First-principles data

V2Rh9Al (P4/mmm), neutral Rh-on-V antisite, 48-atom cell, from the pure elements by DFT (PBEsol) → E_form 1.87 eV
Al₆As₅Sb (Pmm2), neutral Al monovacancy (V_Al) (site 3 of 4), 72-atom cell, from the pure elements by r2SCAN meta-GGA (remark: doubtful) → E_form 4.42 eV
Hf3Zr2S9Se (P3m1), neutral S vacancy (site 8 of 9), 45-atom cell, from the pure elements by r2SCAN+D3(BJ) → E_form 4.66 eV
Pt4SSe4Te3 (Pm), neutral Pt vacancy (site 3 of 4), 24-atom cell, from the pure elements by rev-vdW-DF2 (remark: doubtful: it includes the strain energy of another functional's geometry) → E_form 2.37 eV
Mo₃VS₅Se₃ (Pm), neutral vanadium-on-Se antisite defect (site 2 of 3), 24-atom cell, from the pure elements by DFT-LDA (remark: doubtful: it includes the strain energy of another functional's geometry) → E_form 2.78 eV
LaPdGa (P-6m2), neutral H interstitial, 36-atom cell, from the pure elements by r2SCAN+SOC (remark: doubtful: it includes the strain energy of another functional's geometry) → E_form -0.30 eV
Ge₆STe₅ (Pm), neutral Te monovacancy (V_Te) (site 4 of 5), 24-atom cell, from the pure elements by TPSS (remark: doubtful) → E_form 1.50 eV
zirconium titanium nitride Zr₅TiN₆ (P3̄m1), neutral Ti-on-Zr antisite defect (Ti_Zr) (site 1 of 3), 36-atom cell, from the pure elements by r2SCAN+D3(BJ)-ATM → E_form 0.31 eV
Y₄GeBi₂Te (P2/m), neutral Bi-on-Ge antisite defect (Bi_Ge), 32-atom cell, from the pure elements by DFT-LDA (remark: doubtful: it includes the strain energy of another functional's geometry) → E_form -0.76 eV
VMo2CrO6 (R3), neutral V vacancy, 40-atom cell, from the pure elements by DFT (PBEsol) → E_form 2.26 eV
In2PAs (Pmm2), neutral In vacancy (site 2 of 5), 32-atom cell, from the pure elements by MACE-MPA-0 (machine-learned potential) → E_form 3.12 eV
rubidium nickel oxide Rb₄NiO₄ (C2/m), neutral Rb monovacancy (V_Rb) (6-fold site), 36-atom cell, from the pure elements by DFT (PBEsol) → E_form 2.18 eV
barium platinum arsenide Ba₂Pt₈As (Cm), neutral As-on-Pt antisite defect (As_Pt) (next to 1 As), 33-atom cell, from the pure elements by SevenNet-0 (machine-learned potential) → E_form -0.32 eV
rubidium gold silicide RbAu₃Si (R3), neutral Kr at an interstitial site (Krᵢ), 35-atom cell, from the pure elements by PET-MAD-S 1.6+D3(BJ) (machine-learned potential) → E_form 2.30 eV
Pd₆Sb₂P (P31m), neutral Pd monovacancy (V_Pd) (12-fold site), 27-atom cell, from the pure elements by DFT (PBEsol) → E_form 0.77 eV
Zr3TiS8, neutral S vacancy (next to 3 Zr) in a sheet, 36-atom cell, from the pure elements by DFT (PBEsol) (remark: doubtful) → E_form 2.75 eV
Ti6NiBi2 (P31m), neutral O interstitial, 27-atom cell, from the pure elements by DFT (PBEsol) → E_form -4.07 eV
intermetallic TaNb₂MoCo₁₂ (I4mm), neutral Nb monovacancy (V_Nb) (site 1 of 2), 32-atom cell, from the pure elements by DFT (PBEsol) → E_form 4.25 eV
CaIr₂SiGe (I4mm), neutral Si-on-Ge antisite defect (Si_Ge), 25-atom cell, from the pure elements by r2SCAN meta-GGA → E_form -0.63 eV
intermetallic TiNb₃ (Fm3̄m), neutral Nb monovacancy (V_Nb) (next to 8 Nb), 32-atom cell, Ti-rich by HSE06 hybrid DFT (remark: doubtful: it includes the strain energy of another functional's geometry) → E_form 1.21 eV
Al7P2As5 (Cm), neutral As vacancy (site 4 of 5), 42-atom cell, from the pure elements by SevenNet-l3i5+D3(BJ) (machine-learned potential) → E_form 3.52 eV
AuSbS₂ (P1̄), neutral S monovacancy (V_S) (2-fold site), 32-atom cell, from the pure elements by HSE06 hybrid DFT (remark: doubtful: it includes the strain energy of another functional's geometry) → E_form 0.99 eV
InSeS (P21/c), neutral Se vacancy, 24-atom cell, from the pure elements by SOGGA11 (remark: doubtful: it includes the strain energy of another functional's geometry) → E_form 0.24 eV
CsRbAg₂HfSe₄ (P2), neutral Cs monovacancy (V_Cs), 36-atom cell, from the pure elements by PET-OMAD-S (machine-learned potential) → E_form 2.60 eV